Calculated properties

tetragonal MgHgS₂ (P4̄m2, No. 115) | HSE06 hybrid DFT | calculated E_g (direct) 1.975 eV
rhombohedral LaCuS₂ (R3̄m, No. 166) | HSE06 hybrid DFT | calculated E_g (direct) 3.679 eV
rhombohedral NaCaSeCl (R3m, No. 160), in the unit cell of NaSrSeCl | DD-r2SCANH | calculated E_g (direct) 4.722 eV
normal spinel MgAl₂O₄, ε = +1.6% along [110], all other strain components zero | rSCAN | calculated E_g (direct) 5.972 eV
Li3Cl2At (Imm2), +2.4% biaxial strain in the (001) plane | AM05 | calculated E_g (direct) 3.450 eV
rhombohedral Cd₃ZnSTe₃ (R3m, No. 160), -1.5% equibiaxial strain in (112̄0) | TM | calculated E_g (direct) 0.483 eV
trigonal InGa₅P₆ (P3m1, No. 156) | r2SCAN+SOC | calculated E_g (direct) 1.240 eV
triclinic SeS (P1, No. 1), ε_biax = +3% in the (010) plane, all other strains zero | HSE06+D3 | calculated E_g (direct) 2.665 eV | E(ε) − E(0) 8.933 meV atom⁻¹ | ⟨σ_∥⟩ (tension positive) 1.659 GPa
rock-salt ScN (Fm3̄m, No. 225), +4.5% uniaxial strain parallel to [111] | r2SCAN meta-GGA | calculated E_g (direct) 1.169 eV [experimental value: unstrained ScN (rock-salt, Fm-3m): smallest direct gap = 2.1 eV]
tetragonal MgCdSe₂ (P4̄m2, No. 115), in the unit cell of MgCdS₂ | HSE06 hybrid DFT | calculated E_g (direct) 2.951 eV
rhombohedral LiIrSe₂ (R3̄m, No. 166), +3% equibiaxial strain in (112̄0) | revPBE0 | calculated E_g (direct) 2.570 eV
InAl2N3 (Cmc21) | DFT-LDA | calculated E_g (direct) 2.458 eV